Calculated properties

With transition-state theory on rev-vdW-DF2//r2SCAN+rVV10, we obtain for the reaction O-H* + ZnEt2 → O-ZnEt* + C2H6 (ZnEt2 = diethylzinc) at a full inhibitor layer of aniline (bound by aniline + OH* → C6H6N* + H2O; 4.2 per nm²), less one molecule per cell, on a-HfO<sub>2</sub> with a surface OH coverage of 6.7 per nm² (1.19 nm² cell, gas at 10 Pa) (remark: not checked against measurements; one patch of a glass that a learned potential made; with estimated vibrations) a lg(r<sub>net</sub> / s⁻¹) per site, competing pathways excluded, T = 150 °C of -2.4, a lg(r<sub>net</sub> / s⁻¹) per site, competing pathways excluded, T = 250 °C of -2.2 and a lg(r<sub>net</sub> / s⁻¹) per site, competing pathways excluded, T = 350 °C of -2.0.
With transition-state theory on optB88-vdW//r2SCAN+rVV10, we obtain for the reaction [C2H3O2]* + CoCp(CO)2 → [C2H3O2]Co(C5H5)(CO)* + CO (CoCp(CO)2 = dicarbonyl(cyclopentadienyl)cobalt) at a full inhibitor layer of acetic acid (bound by AcOH + OH* → C2H3O2* + H2O; 0.7 per nm²) on methylated amorphous SiO<sub>2</sub> with 2.8 × 10¹⁴ Si-CH<sub>3</sub>/cm² and 1.4 × 10¹⁴ OH/cm² (SiOCH model) (1.45 nm² cell, gas at 10 Pa) (remark: not checked against measurements; one patch of a glass that a learned potential made; the slab may have a lower form; with estimated vibrations) a lg(r<sub>net</sub> / s⁻¹) per site, competing pathways excluded, T = 150 °C of -16.7, a lg(r<sub>net</sub> / s⁻¹) per site, competing pathways excluded, T = 250 °C of -13.7 and a lg(r<sub>net</sub> / s⁻¹) per site, competing pathways excluded, T = 350 °C of -11.6.
Calculations on the reaction Hf(NMe2)4 → Hf(NMe2)3* + NMe2* (Hf(NMe2)4 = tetrakis(dimethylamido)hafnium) at a full inhibitor layer of dichlorodimethylsilane (bound by SiMe2Cl2 → SiC2H6* + 2 Cl*; 2.0 per nm²) on bare tungsten(110) (1.48 nm² cell, gas at 10 Pa) with transition-state theory on optB88-vdW//r2SCAN+rVV10 (remark: not checked against measurements; the inhibitors move aside, over an unknown barrier; the product can fall back, so it assumes a further step that takes 1 s; with estimated vibrations) yield a lg(r<sub>net</sub> / s⁻¹) per site, competing pathways excluded, T = 150 °C of -5.7, a lg(r<sub>net</sub> / s⁻¹) per site, competing pathways excluded, T = 250 °C of -7.6 and a lg(r<sub>net</sub> / s⁻¹) per site, competing pathways excluded, T = 350 °C of -9.5.
Calculations on the reaction Ru(tmm)(CO)3 → Ru(tmm)(CO)2* + CO* (Ru(tmm)(CO)3 = tricarbonyl(trimethylenemethane)ruthenium) at a full inhibitor layer of butanoic acid (bound by nPrCOOH → C4H7O2* + ½ H2; 5.6 per nm²), less one molecule per cell, on clean TiN(100) surface (1.78 nm² cell, gas at 10 Pa) with transition-state theory on r2SCAN+rVV10 (remark: not checked against measurements; a higher saddle may lie on the way; from a constrained structure, not a true saddle; its electronic state is in doubt; with estimated vibrations) yield a lg(r<sub>net</sub> / s⁻¹) per site, competing pathways excluded, T = 150 °C of -26.8, a lg(r<sub>net</sub> / s⁻¹) per site, competing pathways excluded, T = 250 °C of -22.1 and a lg(r<sub>net</sub> / s⁻¹) per site, competing pathways excluded, T = 350 °C of -19.0.
Calculations on the reaction Ru(tmm)(CO)3 → Ru(tmm)(CO)2* + CO* (Ru(tmm)(CO)3 = tricarbonyl(trimethylenemethane)ruthenium) at a full inhibitor layer of aniline (bound by aniline → C6H6N* + ½ H2; 3.7 per nm²), less one molecule per cell, on bare copper(110) (1.08 nm² cell, gas at 10 Pa) with transition-state theory on r2SCAN+rVV10 (remark: not checked against measurements; the inhibitors move aside, over an unknown barrier; the product can fall back, so it assumes a further step that takes 1 s; the top may be a constrained point on the way into the layer; with estimated vibrations) yield a lg(r<sub>net</sub> / s⁻¹) per site, competing pathways excluded, T = 150 °C of -6.8, a lg(r<sub>net</sub> / s⁻¹) per site, competing pathways excluded, T = 250 °C of -8.1 and a lg(r<sub>net</sub> / s⁻¹) per site, competing pathways excluded, T = 350 °C of -9.0.
With transition-state theory on r2SCAN+rVV10, we obtain for the reaction RuO4 → RuO3* + O* at a full inhibitor layer of diethyl sulfide (bound by Et2S → C2H5S* + C2H5*; 2.5 per nm²), less one molecule per cell, on bare ruthenium(0001) (1.57 nm² cell, gas at 10 Pa) (remark: not checked against measurements; a structure isn't fully relaxed; from a constrained structure, not a true saddle; the inhibitors move aside, over an unknown barrier; the product can fall back, so it assumes a further step that takes 1 s; with estimated vibrations) a lg(r<sub>net</sub> / s⁻¹) per site, competing pathways excluded, T = 150 °C of 3.6, a lg(r<sub>net</sub> / s⁻¹) per site, competing pathways excluded, T = 250 °C of 3.0 and a lg(r<sub>net</sub> / s⁻¹) per site, competing pathways excluded, T = 350 °C of 2.7.